DFT results

a single C adatom on bare GaN(10-10) / HSE06//r2SCAN+rVV10 (remark: the same calculation in r2SCAN+rVV10 missed its lab check on barriers; the adatom is metastable, as it's lower once it enters or rearranges the surface) / hopping diffusion barrier in the easiest direction 2.983 eV / hopping diffusion barrier in the second easiest direction 3.085 eV